Simulation summary

We ran r2SCAN+rVV10 on Y3Au3BiSb3 (space group R3c, no. 161) and found that its total magnetic moment per atom is 0.00 μB/atom.

We ran HSE06 on BeTe (space group F-43m) and found that its total magnetic moment per atom is 0.00 μB/atom.

We ran HSE06+D3 on NdSmO3 (space group R-3, no. 148) (remark: 4f moments left out) and found that its total magnetic moment per atom is 0.00 μB/atom.

When Ta3NbO6F6 (space group Pm) is calculated with r²SCAN, the total magnetic moment per atom is 0.00 μB/atom.